Computed values

Formula & Case & Theory & Remark & Result \\
\hline
a-SiO2 (4.1 OH/nm²) & (cyclopentadienyl)tris(dimethylamido)hafnium adsorbed on a full inhibitor layer of trimethoxy(phenyl)silane (bound by SiPh(OMe)3 + H* → SiC8H11O2* + CH4O; 2.1 per nm²), less one molecule per cell,, 1.45 nm² slab cell, gas phase at 10 Pa & transition-state theory on optB88-vdW//r²SCAN+rVV10 & not checked against measurements; one patch of a glass that a learned potential made; the reference layer relaxed to a lower form; the slab has a lower form; with estimated vibrations & log10(θ) at adsorption-desorption equilibrium for the intact molecule, 250 °C, reactions ignored -2.0 \\
amorphous Si3N4 with 4.3×10¹⁴ cm⁻² NH2 and 4.3×10¹⁴ cm⁻² NH & MoO2Br2 adsorbed on a full inhibitor layer of acetylacetone (enol) (bound by Hacac + NH2* → C5H7O2* + NH3; 3.4 per nm²), 1.16 nm² slab cell, gas phase at 10 Pa & transition-state theory on rev-vdW-DF2//r²SCAN+rVV10 & not checked against measurements; one patch of a glass that a learned potential made; the slab has a lower form; with estimated vibrations & log10(θ) at adsorption-desorption equilibrium for the intact molecule, 400 °C, reactions ignored -7.3 \\